Simulation summary

compound; space group; system; theory; result
rubidium lithium bismuth fluoride (Rb2LiBiF6); Fm-3m, #225; -; DFT-r2SCAN; formation energy -2.86 eV/atom
BaCa2NP; P4/mmm, #123; -; SevenNet-l3i5 (machine-learned potential); bulk modulus 50 GPa
chromium hafnium tantalum carbide (Cr3Hf2Ta3C8); P2/m, #10; [001] axis strained uniaxially by +1.5%; DFT-PBEsol; "longest distance from Ta to its first shell of neighbours 2.215 Å; mean transverse strain -0.367 %"
VPbGe; P3112; -; MS1; net magnetic moment 0.33 μB/atom
Ni9AlSn2; I4/mmm; I4/mmm order with 56% unlike pairs; PET-OMat-S (machine-learned potential); energy relative to the P4/mmm order 4.498 meV/atom
intermetallic CrCo2Sn; Fm-3m, #225; -; DFT-HSE06; calculated band gap 0.00 eV
AlB3N4; Amm2, #38; -; DFT-r2SCAN; "shear modulus (Hill average) 224.5 GPa; Young's modulus (Hill average) 543.9 GPa; Poisson's ratio (Hill average) 0.211; Vickers hardness (empirical estimate) 33.90 GPa; longitudinal speed of sound in a polycrystal 13.42 km/s"
cesium sodium magnesium phosphide (CsNaMg2P2); P4mm, #99; -; vdW-DF2; formation energy -0.76 eV/atom